1. CaZnO2 (Pmmn): RPA@r2SCAN formation energy -2.40 eV per atom
2. CClN (Pmmn): r2SCAN+D3(BJ) formation energy 0.28 eV per atom
3. rhombohedral barium bismuth bromide Ba₂BiBr (No. 166): PET-OMAD-S (machine-learned potential) formation energy -1.48 eV per atom
4. Lu4ScAl5 (P4/mmm): DFT (r2SCAN) formation energy -0.43 eV per atom
5. tetragonal intermetallic Ag₂Al₃ (No. 139): PET-OMat-S (machine-learned potential) formation energy 0.02 eV per atom
6. rhombohedral bismuth tungsten oxide Bi₆WO₁₂ (No. 148): DFT (PBEsol) formation energy -1.53 eV per atom
7. hexagonal intermetallic SrLiBi (No. 187): RPA@r2SCAN formation energy -0.89 eV per atom
8. tetragonal calcium yttrium gallium oxide CaY₂GaO (No. 123): DFT (PBEsol) formation energy -1.48 eV per atom
9. monoclinic intermetallic Pt₇In₃ (No. 12): DFT (PBEsol) formation energy -0.38 eV per atom
10. orthorhombic hafnium palladium phosphide Hf₂PdP (No. 63): hybrid DFT (HSE06) formation energy -0.99 eV per atom
11. trigonal Al₅GaP₅As (No. 156): DFT (PBEsol) formation energy -0.52 eV per atom
12. tetragonal palladium tin phosphide PdSn₃P₄ (No. 121): optB86b-vdW (remark: doubtful: it includes the strain energy of another functional's geometry) formation energy -0.07 eV per atom
13. rhombohedral Zn₂Pb₂SSe₃ (No. 160): DFT (r2SCAN) formation energy -0.62 eV per atom
14. Mn2P (I4/mcm): DFT (PBEsol) formation energy -0.38 eV per atom
15. HfSnPt2S8 (P2/m): rVV10 formation energy -0.75 eV per atom
16. tetragonal copper cadmium chloride Cu₂CdCl₄ (No. 121): DFT (r2SCAN) formation energy -0.85 eV per atom
17. monoclinic intermetallic Ca₄Pd₃PtZn₂ (No. 5): hybrid DFT (HSE06) formation energy -0.82 eV per atom
18. monoclinic copper zirconium tin sulfide Cu₄ZrSnS₆ (No. 8): DFT (r2SCAN) formation energy -0.69 eV per atom
19. SrNiSn3 (I4mm): hybrid DFT (HSE06) (remark: doubtful: it includes the strain energy of another functional's geometry) formation energy -0.46 eV per atom
20. Co3Ru2 (P4/mmm): r2SCAN+rVV10 formation energy 0.21 eV per atom
21. NbRu3 (P63/mmc): DFT (PBEsol) formation energy -0.12 eV per atom
22. PbHg3Te4 (P-43m): MACE-MPA-0 (machine-learned potential) formation energy -0.18 eV per atom
23. monoclinic intermetallic Ti₆NbAl₅ (No. 10): r2SCAN-L (remark: doubtful: it includes the strain energy of another functional's geometry) formation energy -0.37 eV per atom
24. rhombohedral intermetallic V₃Ru₄Zn (No. 166): optB86b-vdW (remark: doubtful: it includes the strain energy of another functional's geometry) formation energy -0.29 eV per atom
25. cubic tin titanium fluoride SnTiF₆ (No. 225): SevenNet-0 (machine-learned potential) formation energy -2.95 eV per atom
26. monoclinic ordered Hf₀.₅Ti₀.₅Te₂ (No. 10): r2SCAN+D3(BJ) formation energy -0.89 eV per atom
27. orthorhombic intermetallic IrCo₅Ni (No. 65): hybrid DFT (HSE06) (remark: doubtful: it includes the strain energy of another functional's geometry) formation energy -0.06 eV per atom
28. monoclinic Ga₂SSeTe (No. 8): vdW-DF2 formation energy -0.52 eV per atom
29. cubic intermetallic La₃Cu₄Ga₄ (No. 217): DFT (PBEsol) formation energy -0.42 eV per atom
30. rhombohedral In₆AlAs₆Bi (No. 160): DFT (r2SCAN) formation energy -0.33 eV per atom
31. rhombohedral intermetallic Li₄CaBi₂ (No. 166): PET-MAD-S 1.6 (machine-learned potential) formation energy -0.78 eV per atom
32. orthorhombic intermetallic Hf₂Zr₄CoSn₂ (No. 38): hybrid DFT (HSE06) formation energy -0.38 eV per atom